1. polar orthorhombic (Pca21) ZrO2 with Gd on 6.25% of the cation sites and compensating vacancies on 1.56% of the O sites, (111) layer under equibiaxial strain of -1%, one Zr30Gd2O63 special quasi-random cell, domain-wall-free switching through Pbcm with oxygen displaced across the cation layers: DFT (LDA) (remark: not checked against measurements) polarization reversal barrier 141.6 meV per formula unit, total energy change on polarization reversal with the dopant configuration frozen 23.1 meV per formula unit, half of the polarisation reversal 2P_s along the c-axis 72.3 μC cm⁻²
2. orthorhombic YPt2Si in Pnma, no. 62, r2SCAN-optimized geometry, lattice parameters a > b > c: PBEsol + Boltzmann transport with a constant relaxation time (remark: the same calculation in r2SCAN missed its lab check on Hall coefficients for a constant mean free path) initial slope dρ_H/dB of the ordinary Hall resistivity for B ∥ a at 295 K (negative if electron-like) -5.67 ×10⁻¹⁰ m³/C, ordinary RH at 295 K (H ∥ b, low-field limit, negative if electron-like) -4.11 ×10⁻¹⁰ m³/C, low-field ordinary Hall coefficient RH at 295 K for B ∥ c -5.05 ×10⁻¹⁰ m³/C, orientation-averaged normal Hall coefficient at 295 K (low field, negative for n-type conduction) -4.94 ×10⁻¹⁰ m³/C
3. gaseous 4-MeOC6H4NH2⁻, doublet, in loosely held pieces, anion of: 4-methoxyaniline: ωB97X-D3(BJ) (remark: the ion is at best metastable) ZPE correction 3.794 eV
4. amorphous SiO2 surface bearing 4.1 OH groups per nm², reaction O-[C4H12NSi]* + Hf(OiPr)4 → O-Hf(OiPr)3* + [C4H12NSi]OiPr (Hf(OiPr)4 = tetraisopropoxohafnium) at a full inhibitor layer of bis(dimethylamino)dimethylsilane (bound by SiMe2(NMe2)2 + H* → SiC4H12N* + C2H7N; 2.1 per nm²), less one molecule per cell,, A = 1.45 nm² per cell: optB88-vdW//r2SCAN+rVV10 (remark: not checked against measurements; one patch of a glass that a learned potential made; the reference layer relaxed to a lower form; the slab has a lower form) reaction energy from the separated reactants to the adsorbed products -1.36 eV, energy of the separated products relative to the separated reactants -0.08 eV
5. undoped tetragonal Hf0.5Zr0.5O2 (P42/nmc) with charge-uncompensated vacancies on 1.56% of O sites, on a (001) polar-phase template at 0% epitaxial strain, in its own energetically favored orientation, one Hf16Zr16O63 quasirandom configuration: r2SCAN+rVV10 mass per unit volume 8.257 g cm⁻³, effective phonon frequency of the polar modes 166 1/cm
6. gas-phase ligand-exchange reaction TaCl5 + SiH(CH3)3 → TaHCl4 + SiCl(CH3)3: CCSD(T)//ωB97X-D3(BJ) (remark: not checked against measurements) enthalpy of reaction at 298 K 7.6 kJ/mol
7. gaseous ReCl2⁺, quintet, cation of: rhenium dichloride: ωB97X-D3(BJ) stockholder (Hirshfeld) charge on Re 0.83 e, Hirshfeld (stockholder) charge of each Cl atom 0.08 e, Hirshfeld ρs(Re) 3.55, Hirshfeld spin on each Cl 0.23
8. rutile GeO2 in P42/mnm, no. 136, point defect As_{i}: r2SCAN with HSE06 band edges (remark: a lower state may be missing; a further charge may be stable) lower end of the stable charge-state range 0.00 e
9. amorphous oxide with a metal composition of In:Ga:Zn = 4:2:3, O atom (of a hydroxyl; neighbours In at 2.20 Å (which has 5 O), In at 2.23 Å (6 O), Zn at 2.31 Å (3 O); H at 0.981 Å; 0.98 Å from the defect) at interstitial H (charge -1; as a hydroxyl; nearest metals Zn at 2.6 Å, In at 2.6 Å, In at 2.7 Å, Ga at 2.8 Å and Ga at 3.1 Å): LAK on r2SCAN geometries (remark: such values missed their lab check; a learned potential made the glass; it may ionize in a larger cell; metals trap two of the electrons, and in HSE06 such forms are almost never as stable as charge +1) ¹⁷O QCC (C_Q) -5.57 MHz, electric field gradient asymmetry parameter 0.39
10. w-AlN, point defect Si_{N}, net magnetization 1 μB (q = 0), 0 μB (q = -1): DD-r2SCAN mass-weighted atomic displacement between the relaxed 0 and -1 charge states 1.37 amu^½ Å, ΔR_max between charge states 0 and -1 0.12 angstrom
11. Si–N bond-breaking reaction between OH⁻ and a cluster mimicking silicon nitride (Si(NH2)3-NH2) under aqueous conditions, associative attack at 1 molar etchant, with 3 more water molecules included explicitly: ωB97M-V/SMD//B3LYP-D4 (remark: this method missed its lab check; the change with temperature is unreliable; ωB97M-V's Si-N barriers are far below those from measured etch rates) activation free energy at 80 °C (largest rise from the reactants or any earlier minimum) 81.6 kJ/mol, log₁₀(k_TST/s⁻¹) per bond (80 °C, [etchant] = 1 M) 0.8
12. amorphous oxide with a metal composition of In:Ga:Zn = 3:1:1, O atom (bonded to 2 Ga and 1 Zn; 2.90 Å from the defect) at interstitial H (charge -1; as H on metal; nearest metals Zn at 1.7 Å, In at 1.9 Å, Zn at 2.5 Å, Ga at 3.0 Å and In at 3.1 Å): DFT-r2SCAN (remark: not checked against measurements; a learned potential made the glass; usually not the lowest form at this charge; without the cell's charged background, about 0.2 eV higher per unit of positive charge; with the core hole its sign may differ) ΔEB(O 1s, initial state) with respect to the pristine-film O average 0.17 eV, O 1s binding energy shift in the initial-state approximation, relative to the same atom without the defect -0.12 eV